Computed values

Zr-Nb-Mn compound ZrNbMn4 (space group F-43m, No. 216), lead at the niobium position (Pb_Nb), 1 in every 4 substituted by N12 -> density of states within about 0.4 eV of the Fermi energy 1.350 states/eV per atom, DOS spin polarization near E_F 19.17 %, largest single-site spin moment (m_max) 0.914 μ_B
ordered BaMg2In1.5Ga0.5 (space group C222, No. 21) by r2SCAN+D3(BJ)-ATM -> density of states within about 0.4 eV of the Fermi energy 0.587 states/eV per atom